## S substituting for Si at the coincidence interface of C54 TiSi2(001) with Ta-terminated WC-type TaN(0001), one solute atom per 1.38 nm², matched at 7:19 surface cells, rotated by 4.2°, TaN strained by -1.2% and -1.8%, with a the shortest axis and c the longest
r2SCAN meta-GGA results
remark: not checked against measurements; an idealized interface, with no sites tried inside the TaN; the host has moments that may be an artifact; the conductor would break within itself first
energy to move a solute from a substitutional site in bulk TiSi₂ to the TiSi₂ fracture surface (negative if bound): -1.80 eV